tetragonal Al1 Li1 Se2 (space group I-42d) by AM05 => elastic constant C33 49.82 GPa, elastic constant C44 26.06 GPa, Poisson's ratio (Hill average) 0.302, longitudinal speed of sound in a polycrystal 4.206 km/s, transverse speed of sound in a polycrystal 2.240 km/s, elastic Debye temperature 260.1 K
rhombohedral Li2 O6 Si1 Te1 (space group R3) by DFT-HSE06 => calculated band gap 5.74 eV
rhombohedral In1 Sr1 (space group R-3m), initialized in the CuPt-type phase by DFT-PBEsol => density of states within about 0.2 eV of the Fermi level 0.869 states/eV per atom, mean Fermi velocity 5.230 10⁵ m/s, shear modulus (Hill average) 9.23 GPa, Young's modulus (Hill average) 24.68 GPa, elastic constant C11 33.25 GPa, elastic constant C12 15.87 GPa
monoclinic Mg1 Nb5 O12 (space group C2) by DFT-HSE06 (remark: doubtful: a missing or small moment may come from starting with too little spin, or none) => calculated band gap 0.00 eV